Calculated properties

(100) VNbC surface (space group Pnma), 15.7-Å-thick slab by DFT (r2SCAN) => mean nearest-neighbour distance 2.065 Å, film thickness measured between the outermost atomic centers 14.41 Å, minimum nearest-neighbour distance 2.023 Å
Ni<sub>3</sub>Ru<sub>4</sub>Mo (space group Pmm2) by r2SCAN+rVV10 => heat of formation 0.13 eV/atom
Zn<sub>10</sub>Cu<sub>2</sub>Sc (space group P-1), neutral Zn vacancy (VZn) (12-fold site), 26 atoms/cell by hybrid DFT (HSE06) => density of states within about 0.4 eV of the Fermi energy 0.320 states/eV per atom
NiLa<sub>2</sub>N<sub>2</sub> (space group I4/mmm), substitutional O on the N site (ON), 1 out of 10 by DFT (r2SCAN) => a-axis length 3.745 Å, unit cell dimension c 12.08 Å, average distance from the dopant site to its nearest neighbor 1.914 Å, relative change in mean atomic volume -0.528 %